Simulation summary

CoH(PF3)4 adsorbed on the Co/Si-terminated CoSi(100) surface | rev-vdW-DF2 | max. Co-P bond length (adsorbate): 2.10 Å | max. F-P bond length (adsorbate): 1.59 Å | r(Co–H) within the adsorbate: 1.65 Å
CoH(PF3)4 on Al/Co-terminated CoAl(110) with 1.9 preadsorbed PF3 per nm², in-plane cell area 1.6 nm² | rev-vdW-DF2 | max. Co-P bond length (adsorbate): 2.08 Å | max. F-P bond length (adsorbate): 1.58 Å | r(Co–H) within the adsorbate: 1.50 Å